Calculated properties

Q: What does PBEsol give for Sc2CS in R-3m?
A: The formation energy is -1.40 eV per atom.

Q: What does WC give for L21 Co2MnGa (uniaxial strain ∥ [110]: -2.4%)?
A: The net magnetic moment is 1.02 μB per atom.
In the lab, unstrained Co2MnGa (cubic Heusler, Fm-3m) shows a saturation moment per atom of 1 μB.

Task: estimate the r2SCAN result for SrCu2O4 in I41/a (+3.6% shear strain between [110] and [001]).
Answer: calculated smallest direct gap 0.944 eV

Q: What does PBEsol+DMFT give for RbCrSe2O8 in P-3?
A: The largest lasting moment of a d shell in the paramagnet is 2.919 μB and the largest instantaneous moment of a d shell is 3.058 μB.

Q: What does r2SCAN give for Ba3SSe2 in P-3m1 (biaxial ε∥ = +2%, (11-20) plane)?
A: The calculated band gap is 2.37 eV.

Task: estimate the r²SCAN+rVV10 result for Sn2Se3Te in P3m1.
Answer: density of states within about 0.2 eV of the Fermi level 0.496 states/eV per atom

Task: estimate the PBEsol result for MnV5Cr2 in I4/mmm.
Answer: elastic constant C44 31.67 GPa

Q: What does SCAN give for Ga3AsBi2 in P4/mmm?
A: The density of states within about 0.2 eV of the Fermi level is 0.443 states/eV per atom.